DFT results

Calculations on V3BC in Cmcm with MACE-MPA-0 (machine-learned potential) yield a volume per atom of 10.1 Å³ per atom. With GGA-PBEsol, we obtain for GaAl4AsSb4 in Imm2 an E_form of -0.16 eV per atom. Calculations on the (110) surface of Pd3NiCu2 in P4/mmm (8.3 Å film) with PBEsol+DMFT yield a largest persistent d-electron local moment in the paramagnet of 0.939 μB and a maximum short-time (τ = 0) d-shell moment of 1.054 μB. With HISS, we obtain for a neutral Al-on-Rh antisite (site 3 of 5) in Rh14CuAl in P4/mmm (32-atom cell) an electronic density of states near the Fermi level (within about 0.4 eV) of 0.635 states/eV per atom. With r2SCAN+D3(BJ)-ATM, we obtain for Ag substituting for Zn in Ca3Pt7Zn2 in C2/m (1 in 6) a substitution energy E_sub of 1.28 eV. Calculations on a neutral Ag vacancy in CaAg2Zn2 in I4/mmm (25-atom cell, from the pure elements) with optB86b-vdW (remark: doubtful: it includes the strain energy of another functional's geometry) yield a formation energy of 0.71 eV. With LDA, we obtain for a sheet of SnGeS2Se2 in Cm (4 ML) (remark: doubtful: the gap is so narrow that the bands may be crossed or inverted) a calculated minimum direct energy gap of 0.102 eV. Calculations on a (010) slab of orthorhombic IrSi (4.9 Å slab) with LDA yield an electronic density of states near the Fermi level (within about 0.2 eV) of 0.490 states/eV per atom.